* Cu$_2$GaBSe$_4$ (I-4), (100) surface plane, 13.3 Å film: DFT (PBEsol) conduction band minimum below the vacuum level 4.68 eV
* MgS (P6$_3$mc), (10-10) surface plane, 3.5 Å film: RPBE conduction band minimum below the vacuum level 1.99 eV
* SiGe (Pnma), (001) surface plane, 10.3 Å film, hydrogen-capped: DFT (PBE) conduction band minimum below the vacuum level 3.71 eV
* CuPt-ordered InGaSb2 (R3m), (11-20) surface, 4.5 Å film: DFT (PBE) conduction band minimum below the vacuum level 3.83 eV